First-principles data

We ran rev-vdW-DF2 on AlHCl_ads on rhodium (111) (remark: a bond is so stretched that an adsorbate may be little more than its pieces; some starts fell apart, so it may be short-lived) and found that its minimum adsorbate–surface Al–Rh distance is 2.43 Å, its minimum adsorbate–surface H–Rh distance is 1.61 Å and its intra-adsorbate Al–Cl bond length is 2.10 Å.

When Al(N(CH₃)₃)* on Al/Rh-terminated RhAl(110) is calculated with rev-vdW-DF2, the minimum adsorbate–surface Al–Rh distance is 2.35 Å, the shortest adsorbate-surface Al-Al bond length is 2.82 Å, the intra-adsorbate Al–N bond length is 2.04 Å and the intra-adsorbate C–N bond length is 1.49 Å.